phonons alone in r2SCAN, at 300 K predicts that GeThZn (P63/mmc) has an electron λ_mfp (300 K, r2SCAN) of 15.9 nm.
phonons alone in r2SCAN, at 300 K gives LuCu5 (F-43m) an electron λ_mfp (300 K, r2SCAN) of 6.7 nm.
phonons alone in r2SCAN, at 300 K predicts that AsBa2 (R-3m) has an electron λ_mfp (300 K, r2SCAN) of 24.0 nm.
phonons alone in r2SCAN, at 300 K gives Hf3Zr3NiTe2 (P-62m) an electron λ_mfp (300 K, r2SCAN) of 6.8 nm.
phonons alone in r2SCAN, at 300 K gives Bi2OsSc6 (P-62m) an electron λ_mfp (300 K, r2SCAN) of 1.4 nm.
phonons alone in r2SCAN, at 300 K predicts that CrB-type ScSi has an electron λ_mfp (300 K, r2SCAN) of 9.2 nm.
phonons alone in r2SCAN, at 300 K gives Cd2K2SbSn (P4mm) an electron λ_mfp (300 K, r2SCAN) of 15.3 nm.
phonons alone in r2SCAN, at 300 K gives Pd3SrZn2 (P6/mmm) an electron λ_mfp (300 K, r2SCAN) of 20.7 nm.
phonons alone in r2SCAN, at 300 K gives InNbS2 (P-6m2) an electron λ_mfp (300 K, r2SCAN) of 5.4 nm.
phonons alone in r2SCAN, at 300 K gives B2C2LiSc (P-6m2) an electron λ_mfp (300 K, r2SCAN) of 15.3 nm.
phonons alone in r2SCAN, at 300 K predicts that BNV3 (Cmcm) has an electron λ_mfp (300 K, r2SCAN) of 4.5 nm.
phonons alone in r2SCAN, at 300 K gives Ca2MgPd2 (Immm) an electron λ_mfp (300 K, r2SCAN) of 21.0 nm.
phonons alone in r2SCAN, at 300 K predicts that GeLiZn (P-6m2) has an electron λ_mfp (300 K, r2SCAN) of 14.4 nm.
phonons alone in r2SCAN, at 300 K gives Cd2Pt4Si (P4/mmm) an electron λ_mfp (300 K, r2SCAN) of 23.1 nm.
phonons alone in r2SCAN, at 300 K predicts that As2LiSn2 (R-3m) has an electron λ_mfp (300 K, r2SCAN) of 3.5 nm.
phonons alone in r2SCAN, at 300 K gives ZrRuAs (P-62m) an electron λ_mfp (300 K, r2SCAN) of 0.9 nm.